First-principles data

monoclinic ZrO2 (P21/c), Ga on Zr's site next to La on Zr's site, charge -2 by DFT-r2SCAN (remark: such values missed their lab check) → ΔEB(O 1s) w.r.t. perfect bulk (initial-state approx., 1 atom, 1.0 Å from defect center) -0.81 eV, ΔEB(O 1s) w.r.t. perfect bulk (initial-state approx., 1 atom, 2.1 Å from defect center) -0.37 eV, ΔEB(O 1s) w.r.t. perfect bulk (initial-state approx., 1 atom, 2.3 Å from defect center) -0.35 eV, ΔEB(O 1s) w.r.t. perfect bulk (initial-state approx., 1 atom, 2.7 Å from defect center) -0.44 eV, ΔEB(O 1s) w.r.t. perfect bulk (initial-state approx., 1 atom, 3.1 Å from defect center) -0.54 eV, initial-state O 1s core-level binding-energy shift relative to the perfect crystal (single atom 3.2 Å from the defect center, lower value of the 2 inequivalent sites at that distance) -0.64 eV